## orthorhombic cesium rubidium gold oxide CsRbAu2O2 in Amm2, #38
HSE06 results
calculated E_g^dir: 2.44 eV
calculated SOC-corrected band gap: 2.31 eV
calculated direct band gap with SOC: 2.37 eV

## orthorhombic intermetallic YMgAl4 in Immm, #71
r2SCAN results
average Bader charge of Y: 1.40 e
average Bader charge of Mg: 1.51 e
average Bader charge of Al: -0.73 e

## cubic copper chromium tin selenide CuCr4SnSe8 in F-43m, #216
r2SCAN results
electric field gradient (EFG) V_zz at copper nuclei: 0.00 ×10²¹ V/m²
electric field gradient (EFG) V_zz at chromium nuclei: -1.38 ×10²¹ V/m²
electric field gradient asymmetry η at the chromium nucleus: 0.00
absolute value of the nuclear quadrupole coupling constant of chromium: 5.00 MHz
highest NQR transition frequency for Cr: 2.50 MHz
electric field gradient (EFG) V_zz at tin nuclei: 0.00 ×10²¹ V/m²

## MgZn2P2 in P-3m1
r²SCAN shifted to the HSE06 gap results
n_o(589 nm): 3.55
refractive index along the c axis at 589 nm: 3.59

## hexagonal intermetallic La2CuGa3 in P-6m2, #187
r2SCAN results
electric field gradient (EFG) V_zz at lanthanum nuclei: -4.10 ×10²¹ V/m²
electric field gradient asymmetry η at the lanthanum nucleus: 0.00
absolute value of the nuclear quadrupole coupling constant of lanthanum: 20.4 MHz
highest NQR transition frequency for La: 4.37 MHz
electric field gradient (EFG) V_zz at copper nuclei: 8.58 ×10²¹ V/m²
electric field gradient asymmetry η at the copper nucleus: 0.00

## orthorhombic thallium strontium oxide Tl2SrO4 in Pnma, #62
r2SCAN results
m_h* (∥ c): 1.8 m0
m_h* (∥ a): 1.9 m0
effective hole mass parallel to b: 3.8 m0

## tetragonal zirconium manganese antimonide Zr5MnSb2 in I4/mcm, #140
r2SCAN results
E_form: -0.6 eV per atom

## NiCo2IrSe8 in P2/m
r2SCAN results
absolute value of the nuclear quadrupole coupling constant of cobalt: 18.0 MHz
highest NQR transition frequency for Co: 3.70 MHz